PBEsol (partly with r²SCAN force constants) + T-matrix and Boltzmann transport predicts that Ce on In's site in ZnInGaO4 (space group R3m) (ordered model, charge +1, no free-carrier scattering, averaged over directions) (remark: the same calculation in r2SCAN missed its lab check on dopants that give free carriers; the defect's scattering is probably a little low; the real, disordered material conducts heat much less well) has a defect concentration for a 10% reduction in lattice thermal conductivity at room temperature of 1.5e+20 cm⁻³.
r²SCAN + T-matrix and Boltzmann transport gives interstitial Fe in wurtzite GaN (space group P63mc) (charge +2, 4 unpaired electrons, no free-carrier scattering, averaged over directions) (remark: this method missed its lab check on dopants that give free carriers; the defect's scattering is probably a little low; leaves out scattering by the defect's spin or reorientation) a defect concentration for a 10% reduction in lattice thermal conductivity at room temperature of 3.4e+18 cm⁻³ and a defect concentration for a 50% reduction in lattice thermal conductivity at room temperature of 4.8e+19 cm⁻³.
r²SCAN + T-matrix and Boltzmann transport gives Be substituting for In in bixbyite In$_{2}$O$_{3}$ (In site with C2 symmetry, +3 charge state, Be off-center, free-carrier scattering neglected) (remark: this method missed its lab check on dopants that give free carriers; the defect's scattering is probably a little low) a defect concentration for a 10% reduction in lattice thermal conductivity at room temperature of 2.8e+19 cm⁻³ and a defect concentration for a 50% reduction in lattice thermal conductivity at room temperature of 4.8e+20 cm⁻³.
HSE06 (partly with r²SCAN force constants) + T-matrix and Boltzmann transport predicts that B substituting for Ga in α-Ga$_{2}$O$_{3}$ (+4 charge state, B relaxed off-center, excluding scattering by free carriers, orientationally averaged) (remark: the same calculation in r2SCAN missed its lab check on dopants that give free carriers; the defect's scattering is probably a little low; rough, as an atom is too loosely held to be harmonic) has a defect concentration for a 10% reduction in lattice thermal conductivity at room temperature of 9.9e+18 cm⁻³ and a defect concentration for a 50% reduction in lattice thermal conductivity at room temperature of 1.5e+20 cm⁻³.